Calculated properties

r2SCAN + SOC + Boltzmann transport with a constant relaxation time gives LiPdIn2 (Fm-3m, #225) (cell and coordinates from the r²SCAN meta-GGA) (remark: the same calculation in r2SCAN missed its lab check on Hall coefficients for a constant mean free path) a low-field ordinary Hall constant at 295 K (positive if hole-like) of 1.71 ×10⁻¹⁰ m³/C. LAK + Boltzmann transport with a constant relaxation time predicts that Sc3SnC (Pm-3m, #221) (cell and coordinates from the r²SCAN meta-GGA) (remark: the same calculation in r2SCAN missed its lab check on Hall coefficients for a constant mean free path) has a low-field ordinary Hall constant at 295 K (positive if hole-like) of -3.84 ×10⁻¹⁰ m³/C.